Simulation summary

titanium oxide (TiO2) (space group Pn-3m) | r²SCAN+rVV10 | shear modulus 39 GPa | Young's modulus 110 GPa; vs measured: TiO2 (phase not stated): shear modulus 112 GPa; TiO2 (tetragonal): Young's modulus 287 GPa (293 K, polycrystal average from single-crystal data)
Se8S (space group C2), temperature: 300 | Boltzmann equation in r²SCAN+rVV10 (remark: relaxed again to a volume 9% smaller than its try's) | mean lattice thermal conductivity at 300 K by the Boltzmann equation in r2SCAN 1.58 W/(m K) | lattice thermal conductivity in its worst direction at 300 K by the Boltzmann equation in r2SCAN 0.63 W/(m K) | ratio of the best direction's lattice thermal conductivity to the worst's at 300 K by the Boltzmann equation in r2SCAN 5.42 | mean width of the phonons, as a share of their frequency, at 300 K by the Boltzmann equation in r2SCAN 3.13 % | share of the lattice thermal conductivity that is tunnelling between modes at 300 K by the Boltzmann equation in r2SCAN 8.29 %
AgCuSiTe3 (space group Cc), temperature: 300, bands: hse06, carriers: holes, doping: 19 | AMSET without the carriers' screening of phonons (r²SCAN's bands fitted to HSE06's, with spin-orbit coupling) | Seebeck coefficient with 10¹⁹ holes per cm³ at 300 K by AMSET 178 μV/K | peak power factor with holes at 300 K by AMSET 10.4 μW/(cm K²) | peak power factor with holes at 300 K by AMSET along the best axis 19.1 μW/(cm K²) | ratio of the best axis's peak power factor with holes at 300 K by AMSET to the worst axis's at that doping 4.4 | peak figure of merit with holes at 300 K for an assumed lattice 0.27
epsilon-VO(PO4) (space group Cc) | hybrid DFT (HSE06) | theoretical band gap 3.3 eV
titanium niobium molybdenum carbide (TiNb2MoC4) (space group R-3m) | DFT (r2SCAN) | magnetic moment 0.0 μB per atom
HgZnSe2 (space group I-42d), temperature: 300 | r²SCAN+rVV10 | lattice thermal conductivity along c at 300 K by the Boltzmann equation in r2SCAN 0.93 W/(m K)
lutetium oxide (Lu2O3) (space group Pbcn) | DFT (r2SCAN) | lattice thermal conductivity along a at 300 K by the Boltzmann equation in r2SCAN 9.26 W/(m K) | lattice thermal conductivity along b at 300 K by the Boltzmann equation in r2SCAN 10.31 W/(m K) | lattice thermal conductivity along c at 300 K by the Boltzmann equation in r2SCAN 9.23 W/(m K) | free path beyond which half of the heat is carried at 300 K by the Boltzmann equation in r2SCAN 78.5 nm | mean lattice thermal conductivity with one isotope of each element at 300 K by the Boltzmann equation in r2SCAN 9.61 W/(m K) | share of the heat-carrying phonons' scattering that is by four-phonon collisions at 300 K by the Boltzmann equation in r2SCAN 3.5 %; vs measured: Lu2O3 (bixbyite, Ia-3): thermal conductivity 12.2 W/(m K) (298 K, undoped), thermal conductivity 12.5 W/(m K) (298 K)
Mn17Fe12 (space group I-43m) | DFT (r2SCAN) | formation energy 0.1 eV per atom
Na2SrCaHg2Bi2 (space group I-42d), temperature: 300, bands: hse06, carriers: holes, doping: 19 | AMSET without the carriers' screening of phonons (r²SCAN's bands fitted to HSE06's, with spin-orbit coupling) | Seebeck coefficient with 10¹⁹ holes per cm³ at 300 K by AMSET 263 μV/K | peak power factor with holes at 300 K by AMSET 67.2 μW/(cm K²) | peak power factor with holes at 300 K by AMSET along the best axis 75.6 μW/(cm K²) | ratio of the best axis's peak power factor with holes at 300 K by AMSET to the worst axis's at that doping 1.2 | peak figure of merit with holes at 300 K for an assumed lattice 0.81
CsRu(CN)3 (space group P4bm) | DD-r²SCANH with spin-orbit coupling | theoretical band gap 4.7 eV
Be2Al3BS8 (space group C2) | DFT (r2SCAN) | volume 18 Å³ per atom
nickel copper silicide (NiCuSi) (space group P6_3/mmc) | DFT (r2SCAN) | volume 11 Å³ per atom
rutile FeO2, (2 1 0) surface | DFT (r2SCAN) | surface energy 0.6 J/m²
Nb9O8N (space group P4/mmm) | DFT (r2SCAN) | formation energy -2.1 eV per atom
lithium vanadium oxide (LiVO3) (space group R3c) | HSEsol | magnetic moment 0.0 μB per atom
HgIn2Se3Br2 (space group C2) | a learned potential, on a structure that the potential relaxed and DFT didn't | volume by a learned potential, on a structure that it relaxed and DFT didn't 29.75 Å³ per atom | formation energy by a learned potential, on a structure that it relaxed and DFT didn't -0.649 eV per atom | energy above rivals by a learned potential, on a structure that it relaxed and DFT didn't 53 meV per atom
Ni-Pd compound NiPd3 (space group I4/mmm) | DFT-PBEsol | mean spin polarisation of a current that phonons alone scatter 59 % | largest spin polarisation along any direction of a current that phonons alone scatter 62 % | size of the mean spin polarisation of a current that phonons alone scatter 59 % | phonon-limited resistivity at 300 K along the best direction 4.23 μΩ cm
lanthanum gallium germanide (La2GaGe2) (space group C2/m), (2 0 -1) surface | DFT (r2SCAN) | surface energy 0.8 J/m²
K2Na2Ca2Hg2BiSbAs2 (space group Pmn2_1) | DFT (r2SCAN) | volume 28 Å³ per atom
tantalum copper silicide (TaCuSi) (space group I4/mmm) | DFT (r2SCAN) | volume 14 Å³ per atom
cubic GaSb | HSE06 with spin-orbit coupling | excess of the least direct gap over the band gap by HSE06 with spin-orbit coupling 0.00 eV | narrowing of HSE06's band gap by spin-orbit coupling 0.24 eV
tin tungsten oxide (Sn4WO11) (space group P-1) | DFT (r2SCAN) | density 7.23 g/cm³ | energy above competing phases 27 meV/atom | cohesive energy 5.22 eV/atom
lanthanum selenide (La3Se4) (space group I-43d) | DFT (r2SCAN) | magnetic moment 0.0 μB per atom
BiCdO2Br (space group Pnma) | HSE06+D3 | formation energy -1.1 eV per atom
Ge2As2Te5 (space group P3m1) | rev-vdW-DF2 | density 6.18 g/cm³ | energy above competing phases 3 meV/atom; vs measured: Ge2As2Te5 (trigonal, P-3m1): density 6.3 g/cm³ (X-ray density)
Ge3Te2 (space group P-3m1) | r²SCAN+rVV10 | bulk modulus 49 GPa
rubidium barium gallium selenide (RbBa2GaSe4) (space group Pnma) | hybrid DFT (HSE06) | theoretical band gap 3.4 eV
CrFeAl4 (space group P1) | DFT (r2SCAN) | volume 14 Å³ per atom
cesium potassium antimonide (Cs2KSb) (space group P6_3/mmc), temperature: 300, bands: hse06, carriers: holes, doping: 19 | strained cells' levels (r²SCAN, without spin-orbit coupling) | holes' deformation potential 1.1 eV
cesium neodymium sulfide (CsNdS2) (space group P6_3/mmc) | r²SCAN+rVV10 | volume 31 Å³ per atom
CaZr2O2N2 (space group R-3m) | r²SCAN, harmonic | lowest optical phonon at Γ (negative if imaginary) by r2SCAN 122 cm⁻¹ | highest phonon at Γ without the LO shift by r2SCAN 765 cm⁻¹ | lowest phonon among the waves that double the cell (negative if imaginary) by r2SCAN 58 cm⁻¹ | most imaginary phonon (negative, or 0 if there is none) by r2SCAN 0 cm⁻¹ | top of the phonon spectrum by r2SCAN 775 cm⁻¹ | mean phonon frequency by r2SCAN 354 cm⁻¹
SbTe4 (space group R-3m) | DFT (r2SCAN) | spin polarisation of the current, negative for the minority spin 0.00 % | lowest plasma frequency of any direction 6.73 eV | highest plasma frequency of any direction 7.82 eV | resistivity times mean free path 10.6 10⁻¹⁶ Ω m² | resistivity times mean free path, along the best axis 9.8 10⁻¹⁶ Ω m² | resistivity times mean free path, along the worst axis 12.6 10⁻¹⁶ Ω m²